Calculated properties

According to r2SCAN, a (001)-oriented surface of calcium ferrite-type strontium scandate has a surface energy of 1.2 J/m².
According to r2SCAN with independent particles and r2SCAN's gap, at long wavelengths, Ca2BiO2(AsO4) [Cmc21, orthorhombic] (gap: own, wavelength: 589, thickness: 500) has a long-wavelength refractive index (IPA) of 1.95 and a zero-frequency birefringence at the independent-particle level of 0.092.